Calculated properties

When the (100) surface of Au3Ag2Sn2 in C2/m (9.9 Å film) is calculated with HSE06, the work function φ is 4.30 eV. We ran HISS on the (10-10) surface of La6AlTe2 in P-62m (22.4 Å film) and found that its work function φ is 2.98 eV. We ran LDA on the (11-20) surface of Cu3Sn in P63/mmc (13.7 Å film) and found that its work function φ is 4.59 eV. When the (010) surface of CrZrTaC3 in Imm2 (8.9 Å film) is calculated with HSE06, the work function φ is 4.09 eV. We ran optPBE-vdW on the (100) surface of SrPdSi3 in I4mm (10.7 Å film) and found that its work function φ is 3.86 eV. When the (11-20) surface of Ir3Si2 in P-3m1 (7.9 Å film) is calculated with HSE06, the work function φ is 5.01 eV. We ran PBEsol on a (11-20)-oriented slab of MgScIr2Ga2 (about 9 Å thick) and found that its work function φ is 4.41 eV. When the (110) surface of CoAg2Al2 in I4mm (14.6 Å film) is calculated with vdW-DF2 (remark: doubtful), the work function φ is 4.85 eV. We ran WC on the (100) surface of Ba3In2Ge2 in Immm (8.9 Å film) and found that its work function φ is 2.44 eV. When the (10-10) surface of Mg3Y2Cu in P63/mmc (10.2 Å film) is calculated with SG4, the work function φ is 3.27 eV. We ran HSEsol on a (001)-oriented slab of Au2Ag8Zn (about 12 Å thick (on the ordered crystal's own axes)) and found that its work function φ is 4.31 eV. We ran r2SCAN on the (100) surface of ScNb2Si2 in P4/mbm (6.9 Å film) and found that its work function φ is 3.87 eV. We ran HISS on the (311) surface of L12 ScRh3 (5.8 Å film) and found that its work function φ is 3.95 eV. We ran PBEsol on a (110)-oriented slab of ScTiCo2 (about 8 Å thick) and found that its work function φ is 4.03 eV. We ran HISS on the (010) surface of Pt4Pd3 in Immm (9.8 Å film) and found that its work function φ is 5.64 eV. We ran r2SCAN on the (100) surface of Ta2NbW5 in I4/mmm (4.5 Å film) and found that its work function φ is 4.67 eV. When the (010) surface of B5PAs2Sb2 in Imm2 (5.2 Å film) is calculated with HSE06 (remark: doubtful), the work function φ is 5.36 eV. When the (010) surface of HfZr2N in Immm (6.6 Å film) is calculated with PBEsol, the work function φ is 3.53 eV. When the (010) surface of Mn2Fe5 in P-1 (10.6 Å film) is calculated with HSE06, the work function φ is 3.64 eV. When the (10-10) surface of Mg6RhBi2 in P-62m (14.0 Å film) is calculated with HSE03 (remark: doubtful), the work function φ is 3.71 eV. When the (100) surface of MoRu in C2 (7.0 Å film) is calculated with vdW-DF-cx, the work function φ is 4.00 eV. We ran vdW-DF2 on the (100) surface of HfNb2IrO8 in Cmmm (10.2 Å film) and found that its work function φ is 5.61 eV. We ran HSE06 on the (100) surface of TaNb2Mo5 in I4/mmm (4.5 Å film) and found that its work function φ is 4.49 eV. We ran HSE06 on the (110) surface of HfPt2Au in P4/mmm (12.2 Å film) and found that its work function φ is 4.84 eV.